Ag$_3$Pt (Pm-3m, no. 221) (uniaxial strain ε = -1% along [001]) was studied in MACE-MPA-0 (machine-learned potential), where its energy relative to the unstrained cell equals 0.338 meV/atom and its uniaxial stress, positive in tension equals -0.611 GPa.
Within r2SCAN, ScYSrTe$_4$ (P2/m, no. 10) (+2.4% equibiaxial strain in (001), other strain components zero) is found to have an energy relative to the unstrained cell of 10.88 meV/atom and a mean in-plane stress, positive in tension of 1.918 GPa.
4H-Ag (+2.4% [11-20] uniaxial strain, lateral dimensions fixed) was studied in EAM (force field), where its energy relative to the unstrained cell equals 4.375 meV/atom and its uniaxial stress, positive in tension equals 3.262 GPa.
Within GFN1-xTB (tight binding), AlGa$_2$BP$_4$ (P3m1, no. 156) ((10-10) plane strained biaxially by +1.5%) is found to have an energy relative to the unstrained cell of 4.297 meV/atom and a mean in-plane stress, positive in tension of 2.287 GPa.
ordered Ta$_{0.5}$Nb$_{0.5}$Co$_3$Al$_2$ (I4/mmm, no. 139) ((001) plane strained biaxially by -0.75%) was studied in MACE-MPA-0 (machine-learned potential), where its energy relative to the unstrained cell equals 1.218 meV/atom and its mean in-plane stress, positive in tension equals -2.074 GPa.
Within PBEsol, Al3PAsSb (P3m1) (+2.4% biaxial strain in the (11-20) plane) is found to have an energy relative to the unstrained cell of 11.72 meV/atom and a mean in-plane stress, positive in tension of 3.222 GPa.
Within PBEsol, In$_4$HgSb$_4$S (R3m, no. 160) (uniaxial strain ε = -1% along [1-100]) is found to have an energy relative to the unstrained cell of 0.431 meV/atom and a uniaxial stress, positive in tension of -0.449 GPa.
Zn$_2$Cu$_2$Ca$_3$P$_4$ (P-3m1, no. 164) (uniaxial strain ε = -4.5% along [0001]) was studied in r2SCAN, where its energy relative to the unstrained cell equals 13.16 meV/atom and its uniaxial stress, positive in tension equals -5.034 GPa.
Zn$_2$SrO$_3$ (Immm, no. 71) ((001) plane strained biaxially by -4.5%) was studied in MACE-MPA-0 (machine-learned potential), where its energy relative to the unstrained cell equals 32.95 meV/atom and its mean in-plane stress, positive in tension equals -9.366 GPa.
AlAuZr (F-43m, no. 216) ((001) plane strained biaxially by -1%) was studied in PBEsol, where its energy relative to the unstrained cell equals 2.456 meV/atom and its mean in-plane stress, positive in tension equals -1.935 GPa.
AgNO$_3$ (R-3c, no. 167) ([0001], [11-20] shear strain component = +1.5%) was studied in PET-OMat-S+D3(BJ) (machine-learned potential), where its energy relative to the unstrained cell equals 0.101 meV/atom and its shear stress equals 0.170 GPa.
cuprite Cu$_2$O ((110) plane strained biaxially by +3%) was studied in PBEsol+U, where its energy relative to the unstrained cell equals 2.650 meV/atom and its mean in-plane stress, positive in tension equals 1.296 GPa.
Within PBEsol, InAlN2 (R-3m) (+1.6% biaxial strain in the (11-20) plane) is found to have an energy relative to the unstrained cell of 7.194 meV/atom and a mean in-plane stress, positive in tension of 7.042 GPa.
Within SCAN+rVV10, InGaAlN3 (P3m1) (-2% biaxial strain in the (11-20) plane) is found to have an energy relative to the unstrained cell of 12.35 meV/atom and a mean in-plane stress, positive in tension of -7.862 GPa.
ordered Ga$_{0.5}$Al$_{0.5}$N (P3m1, no. 156) (+2.4% equibiaxial strain in (10-10), other strain components zero) was studied in SevenNet-l3i5+D3(BJ) (machine-learned potential), where its energy relative to the unstrained cell equals 16.86 meV/atom and its mean in-plane stress, positive in tension equals 9.802 GPa.
Within PBEsol, Rb$_2$TeO$_3$ (P321, no. 150) ((0001) plane strained biaxially by +0.75%) is found to have an energy relative to the unstrained cell of 0.449 meV/atom and a mean in-plane stress, positive in tension of 0.417 GPa.